Calculated properties

Task: estimate the r2SCAN meta-GGA result for Nb3CaC4 (R-3m).
Answer: surface energy of the most stable facet and termination 1.04 J m-2

Q: What does r2SCAN meta-GGA give for a neutral gallium-site vacancy (VGa) in Ga8Gd16O35 (P1)?
A: The total magnetic moment change ΔM upon vacancy formation is 1 μB.

Task: estimate the r²SCAN+rVV10 result for TaGe2 (P6222).
Answer: incompressibility 168 GPa

Task: estimate the r2SCAN meta-GGA result for Be6BN4 (P3m1).
Answer: E_form -0.95 eV/atom

Task: estimate the r2SCAN meta-GGA result for IrHoSi (Pnma).
Answer: crystallographic density Dx 12.11 g/cm³, E_hull (compound itself excluded from the hull) -31 meV atom⁻¹ and N(EF) 0.33 per eV per atom

Task: estimate the r2SCAN meta-GGA result for the (100) Zn3Ni2Si surface (Fd-3m) (remark: on the Ni2Zn side of (100), next to Ni and Zn).
Answer: r2SCAN final-state (FS) energy of H2O split into neighbouring adsorbates -0.81 eV

Q: What does HSE06+D3 give for Cd9O2H2I2Cl4F10 (P-3m1)?
A: The atomic volume is 16.9 A^3/atom.

Q: What does HSE06 hybrid DFT give for Y2Pb2O7 (Fd-3m)?
A: The calculated energy gap is 2.32 eV.

Task: estimate the RPA on RPBE's orbitals, for r²SCAN+rVV10's lowest face result for AlLiC (R-3m).
Answer: RPA surface energy 0.58 J m-2

Q: What does HSE06 hybrid DFT give for BeSb2O6 (P42/mnm)?
A: The magnetic moment is 0.00 μB/atom.

Q: What does r²SCAN+rVV10 give for the (221) L12-ordered AgCu3 surface?
A: The WF is 4.54 eV.

Task: estimate the r2SCAN meta-GGA result for TlGa12As13 (R3).
Answer: incompressibility 70 GPa